First-principles data

HSE06-D3(BJ)//r2SCAN+rVV10 with a ωB97M-V cluster correction run on (101) face of α-cristobalite (SiO2) bearing 4.9 single silanols (≡Si–OH) per square nanometre, reaction O-BCl2* + H2O2 → O-BCl(OOH)* + HCl (co-reactant's ligand exchange; following O-H* + BCl3 → O-BCl2* + HCl; the grafted B is bonded to one O of the surface), computational cell spanning 1.63 nm^2 (remark: r2SCAN+rVV10 missed its lab check on barriers) finished: energy barrier relative to the adsorbed reactants = 0.47 eV, barrier height measured from the separated reactants = -0.30 eV, reverse activation barrier E_a,r with respect to the adsorbed products = 0.55 eV, overall E_a (max. rise from any state to a later state, incl. desorption) = 0.47 eV
ωB97X-D3(BJ) run on the transition state of the gas-phase ligand exchange SiH(CH3)2(N(CH3)2) + Al(CH3)3 → Si(CH3)3(N(CH3)2) + AlH(CH3)2, singlet path finished: r(Al–H) for the bond being formed = 2.23 Å, MBO of the forming Al–H bond = 0.15
LAK on r2SCAN geometries run on a-GaZnO (Ga:Zn = 1:1), Ga atom (bonded to 4 O; 2.73 Å from the defect) at interstitial H (charge -1; as H on metal; nearest metals Ga at 1.5 Å, Zn at 2.1 Å, Ga at 2.7 Å, Zn at 2.9 Å and Ga at 3.1 Å) (remark: such values missed their lab check; a learned potential made the glass; usually not the lowest form at this charge) finished: ⁷¹Ga QCC (C_Q) = -11.4 MHz
r2SCAN + harmonic transition-state theory run on ScAl [Pm-3m], He migration by the interstitial mechanism, under 1 bar of He, as if the solution stayed dilute and no compound formed (remark: not checked against measurements) finished: log₁₀[Φ/(atoms m⁻¹ s⁻¹)] at 100 °C = -29.1, log₁₀[Φ/(atoms m⁻¹ s⁻¹)] at 400 °C = -8.8, log₁₀[Φ/(atoms m⁻¹ s⁻¹)] at 800 °C = 0.7
r2SCAN+rVV10 run on Si0.25Ge0.75(001)-2×1 (clean), band of the Ge-H stretch of GeH3 bonded to Si (one mode per cell) at the reacting site after the step GeH4(g) → GeH3* + H* (at the two atoms of one dimer (bare Si and bare Si)), slab model with a cell area of 2.5 nm² (remark: not checked against measurements; the product may have lower forms) finished: absolute IR intensity A per cell (E-field perpendicular to the surface) = 26 km/mol
harmonic transition-state theory on r2SCAN+rVV10//rev-vdW-DF2 run on dissociation of adsorbed Si2H6 into 2 adsorbed SiH3 on the Si-terminated TaSi2(10-12) surface precovered with 9.2 Cl per nm², periodic surface cell of 1.53 square nanometres (remark: the same calculation in rev-vdW-DF2 missed its lab check on clean surfaces' barriers; the layer has a lower arrangement that the search missed; the surface itself rearranges; counts from the reactant's rearranged layer; the top may be too high, as its layer is in a higher form than the reactant's; may include a further rebuilding of the surface; the layer is metastable; only an estimate, as no saddle converged) finished: log10 of the unblocked reaction probability per gas-surface encounter at 300 °C (no blocking by the layer) = -29.2
RPBE//rev-vdW-DF2 run on reaction TiCpCl3(g) + 7 SiH2I2(g) → TiSi2(s) + 7/2 SiI4(g) + 3/2 SiCl2(g) + 5/2 C2H2(g) + 7 H2(g) (remark: this method missed its lab check, putting depositions too far uphill) finished: ΔE_elec of reaction = 8.01 eV, reaction free energy ΔG(T = 200 °C, p_i = 1 bar for each gas) = 3.97 eV, reaction free energy ΔG(T = 300 °C, p_i = 1 bar for each gas) = 3.23 eV, reaction free energy ΔG(T = 400 °C, p_i = 1 bar for each gas) = 2.49 eV
HSE06 hybrid DFT run on monoclinic Ga2O3, In dopant on a Ga site next to a Be dopant on a Ga site, charge 0, spin 1/2, on the Ga site with 4 O at a mean 1.84 Å and the Ga site with 6 O at a mean 2.00 Å, about C1 symmetry, nucleus: Ga with 6 O at 1.91 to 2.10 Å, 2.1 Å from the atom with the most spin finished: e²qQ/h for ⁶⁹Ga = 18.8 MHz, quadrupolar asymmetry parameter η_Q = 0.26, ∫(ρ↑ − ρ↓) dV over the atom's Voronoi cell = -0.006 electrons, s-orbital spin population in the atom's PAW sphere = -0.003 electrons, N_p↑ − N_p↓ in the atom's PAW sphere = -0.005 electrons
DD-r2SCAN run on wurtzite AlN [P63mc], interstitial Al, net spin 0 μB at charge +3 and 1 μB at charge +2, in a metastable form at charge +2 (remark: one charge is never the lowest (negative U)) finished: charge-state transition level (3+/2+) referenced to the VBM = 4.25 eV, charge-state transition level (3+/2+) under the CBM = 2.40 eV
PW6B95-D3(BJ)//ωB97X-D3(BJ) run on the gas-phase ligand exchange Ru(acac)2(CO)2 + SiH2I2 → Ru(acac)I(CO)2 + SiH2IOC(CH3)(CHC(CH3)(O)), acac: acetylacetonate (remark: not checked against measurements) finished: enthalpy change from reactants to products at 298 K = 20.2 kJ mol⁻¹
HSE06 ΔSCF on r2SCAN+rVV10 geometries run on bare anatase TiO2(101), surface Ti atom (bonded to 5 O, and to O of the adsorbate; 0.7 Å below the adsorbate-free surface's top heavy atom) beside intact adsorbed EtCOOH, coverage 0.86 per nm² (remark: less sure for a transition metal in a compound) finished: titanium 2p3/2 core-electron binding energy shift (ΔCEBE) from the same level in the substrate = 0.13 eV
rev-vdW-DF2//r2SCAN+rVV10 run on Ge(100)-(2×1), with one H on each dimer atom, reaction Ge-H* + GaMe3 → Ge-Me* + GaHMe2 (ligand's swap with surface hydrogen), 1.28 nm² cell (remark: not checked against measurements) finished: activation barrier relative to the adsorbed state = 1.08 eV, E_TS − E(separated reactants) = 0.63 eV, E_b,rev referenced to the adsorbed products = 1.02 eV, effective energy barrier including the desorption step (largest climb from any state to any later state) = 1.08 eV
HSE06 hybrid DFT run on a Si dangling bond (backed by three C) with added SH near the interface of SiO2 on the polar faces of 4H-SiC (model 3), 0.7 Å into the 4H-SiC from interface 1, the Si face, (0001), of 4H-SiC against SiO2 (remark: one site in one model; its depth differs with its charge) finished: net magnetic moment (spin only) in charge state 0 = 0.00 μB
rev-vdW-DF2 run on surface reaction RuF5* + H* ⟶ RuF4* + HF* on the Al/Ru-terminated RuAl(110) slab (remark: this method puts whole depositions too far uphill) finished: ΔE_r (each adsorbed species calculated separately) = 0.24 eV
LAK ΔSCF on r2SCAN geometries run on amorphous In-Ga-Zn oxide (In:Ga:Zn = 5:1:3), O atom (neighbours Ga at 1.90 Å (which has 4 O), Zn at 1.91 Å (4 O), In at 2.13 Å (6 O), Ga at 2.25 Å (5 O)), defect-free, quenched sample 6 (remark: not checked against measurements; a learned potential made the glass) finished: O 1s core-level binding energy shift relative to the O average in the defect-free film = 0.01 eV
transition-state theory with Eckart tunneling on ωB97M-V//ωB97X-D3(BJ) run on gas-phase protolysis TaH3Cp2 + CH3SH → TaH2(CH3S)Cp2 + H2 (remark: this method missed its lab check on rates) finished: log₁₀ of the rate coefficient in cm³ molecule⁻¹ s⁻¹ at 100 °C in the high-pressure limit = -33.0, log₁₀ of the rate coefficient in cm³ molecule⁻¹ s⁻¹ at 200 °C in the high-pressure limit = -29.0, log₁₀ of the rate coefficient in cm³ molecule⁻¹ s⁻¹ at 300 °C in the high-pressure limit = -26.4, log₁₀ of the rate coefficient in cm³ molecule⁻¹ s⁻¹ at 400 °C in the high-pressure limit = -24.6
RPBE on rescaled r2SCAN geometries run on cubic W [Im-3m], freestanding (110) thin film (t = 1.12 nm), slab of 5 atomic layers, ordered N adlayer (7 atoms/nm²) on the top surface finished: N(E_F) per atom of the conductor = 0.632 states/(eV atom)
r2SCAN meta-GGA run on InAlP2 (P-4m2) with Se on 6.25% of the P sites (1.4×10²¹ cm⁻³), ordered alloy, periodic array of neutral dopants, at the undoped r2SCAN lattice, no spin-orbit coupling (remark: not checked against measurements) finished: energy shift on doping of the lowest component of the split conduction band minimum = -0.247 eV, lowest-sublevel spectral weight of the split conduction band minimum (CBM) = 43 %, ΔE of the second-lowest split CBM level (doped minus undoped) = 0.058 eV, CB-edge spectral weight in the 2nd-lowest split level = 50 %
HSE06 hybrid DFT run on rutile SnO2 [P42/mnm], Zn dopant on a Sn site next to a Sb dopant on a Sn site, charge 0, spin 1/2, about Cs symmetry, nucleus: Sn with 6 O at 2.06 to 2.08 Å, 4.8 Å from the atom with the most spin, mean of 2 alike (remark: the isotropic part lacks core polarization) finished: A(¹¹⁹Sn) principal value (smallest in magnitude) = 10.6 MHz, intermediate-magnitude principal value of the ¹¹⁹Sn hyperfine tensor = 12.9 MHz, tin-119 hyperfine tensor eigenvalue with the largest absolute value = 13.0 MHz
HSE06 hybrid DFT run on N on O's site near the interface of amorphous HfO2 on amorphous InGaZn4O7, 0.7 Å into the amorphous HfO2 from interface 2, at a site bonded to 3 Hf (remark: one site in one model) finished: net magnetic moment (spin only) in charge state +2 = 1 μB, shortest bond length of the N atom, to O, charge state +2 = 1.339 Å, intrinsic atomic orbital (IAO) partial charge of N in charge state +2 = -0.44 e, maximum on-site spin moment from Hirshfeld partitioning, on N, charge state +2 = 0.50 μB
HSEsol run on m-ZrO2, Ta dopant on a Zr site next to a Sc dopant on a Zr site, global-minimum configuration found for each charge state (remark: the supercell may bias an open shell's anisotropy; not checked against measurements) finished: strain derivative of the defect formation energy, dE_f/dε, for biaxial tension in the (001) plane, q = -1, E_F at the VBM = 34 meV/%, formation energy strain slope, uniaxial tension ∥ [100], q = -1, E_F − E_VBM = 0 = -42 meV/%
RPBE on rescaled r2SCAN geometries run on cubic NiSi2 [Fm-3m], cleavage along the (100) plane, fluorite structure, stepped cleavage in a 5.38 Å × 5.38 Å in-plane supercell (remark: not checked against measurements) finished: Griffith work of fracture after relaxation (both fracture surfaces together, lowest-energy structure identified by r2SCAN) = 2.32 J m-2
ωB97M-V/C-PCM//B3LYP-D4 with no outer waters run on the aqueous equilibrium [Cu(C6H4N3)(H2O)] + C6H4N3⁻ ⇌ [Cu(C6H4N3)2]⁻ + H2O, ligand, in any protonation state: benzotriazole (remark: the same calculation in ωB97M-V/SMD missed its lab check) finished: log10 of the complex formation constant at 25 °C = 10.5
binary-encounter-Bethe (BEB) theory on G0W0 levels//ωB97X-D3(BJ) run on gaseous GaMe2(dmae), name: (2-dimethylaminoethoxo)dimethylgallium (remark: not checked against measurements) finished: total electron-impact ionization cross section Q_ion(70 eV) = 24.9 Å², total electron-impact ionization cross section Q_ion(100 eV) = 24.5 Å², total electron-impact ionization cross section Q_ion(200 eV) = 19.9 Å², total electron-impact ionization cross section Q_ion(500 eV) = 12.0 Å², total electron-impact ionization cross section Q_ion(1000 eV) = 7.43 Å²
ωB97X-D3(BJ) run on gas-phase proton-transfer ligand exchange between MoOF4 and CH3CH(CH3)OH forming MoO(CH3CH(CH3)O)F3 + HF finished: distance between the newly bonded Mo and O atoms in the first product = 1.82 Å, Mayer bond order of the new Mo-O bond in the first product = 1.10, Hirshfeld partial charge on the Mo atom of the first product = 1.05 e, length of the newly formed H–F bond in the second product = 0.93 Å, Mayer bond order of the new H-F bond in the second product = 0.97
r2SCAN meta-GGA run on IrSi [Pnma], Nb on Ir's site, rich limits set by the pure elements or spontaneous vacancies, ignoring other compounds (remark: not checked against measurements) finished: solution energy of Nb under Ir-rich conditions, relative to bulk Nb = 0.85 eV, solution energy of Nb under Si-rich conditions, relative to bulk Nb = -0.61 eV
r2SCAN+rVV10 run on boron-doped amorphous silica (4 B per 15 Si, Si30B8O72 supercell), one CO2 molecule, guest stationary in the most stable position of one cell, its centre 2.96 Å from the nearest atom of the empty glass, nearest guest–host pair O–B at 2.79 Å (remark: the glass is a bond-switching model) finished: highest harmonic frequency from the guest-only partial Hessian = 2410 cm⁻¹, 2nd highest harmonic frequency from the guest-only partial Hessian = 1360 cm⁻¹, ω_harm of the guest (3rd highest mode, fixed host) = 640 cm⁻¹, 4th highest harmonic normal-mode frequency of the gas species with the glass network fixed = 630 cm⁻¹, 5th highest harmonic normal-mode frequency of the gas species with the glass network fixed = 110 cm⁻¹, 6th highest harmonic normal-mode frequency of the gas species with the glass network fixed = 90 cm⁻¹
ωB97M-V/SMD//B3LYP-D4 with 12 explicit outer waters run on aqueous [Ti(C2H3O2)2(OH)3]⁻, octahedral, singlet, ligand bound by 3 carboxyl O; ligand, in any protonation state: acetate finished: net IAO charge on the outer-sphere waters = -0.30 e
r2SCAN meta-GGA run on IrAl3 [P63/mmc], (0001) surface, Na3As-type structure, 15.5 Å slab, with a stepped cut in a cell of 8.53 × 8.53 Å at 60°, on one of the slab's two faces, for the Ir atom 1.14 Å below the outermost atom (remark: r2SCAN probably overstates the clean faces' magnetism; may depend on the slab's thickness) finished: net Bader charge = -4.78 e, shortest Ir-Al interatomic distance = 2.516 Å
harmonic transition-state theory on r2SCAN+rVV10//rev-vdW-DF2 run on reaction Ru(PhEt)(chd)* → Ru(PhEt)* + chd* on Ru(10-15) precovered with 11.8 H per nm², 1.69 nm² cell, PhEt: ethylbenzene, chd: 1,3-cyclohexadiene (remark: the same calculation in rev-vdW-DF2 missed its lab check on clean surfaces' barriers; the barrier may be far too high, as the top wasn't joined to the reactant; any barrier to entering the layer is left out; no saddle, as the path falls straight to the products; may be too fast, as any rise to the separated fragments isn't counted) finished: log10 of the unblocked reaction probability per gas-surface encounter at 300 °C (no blocking by the layer) = 0.0
r2SCAN+rVV10 on rescaled rev-vdW-DF2 geometries run on interstitial O atom beneath the ZrSi2(021) surface with Si termination, cell axes with c < a < b, O density 1.6 nm⁻², best site 2.58 to 5.16 Å into the slab (remark: the same calculation in rev-vdW-DF2 missed its lab check on pure metals) finished: absorption energy E_abs (O from gaseous H2O minus H2, negative values exothermic) = 0.73 eV, ΔE relative to on-surface O = 2.24 eV
r2SCAN with HSE06 band edges run on orthorhombic Ta2Bi2SrO9 [Cmc21], Pt dopant on a Ta site, optimal growth conditions for doping, Pt at -0.04 eV and Ta at -8.86 eV on a chemical-potential scale where the pure elements are 0 (remark: a lower state may be missing; not checked against measurements) finished: defect formation energy at the valence band maximum (q = -2) = 6.05 eV, defect formation energy at the valence band maximum (q = -3) = 9.37 eV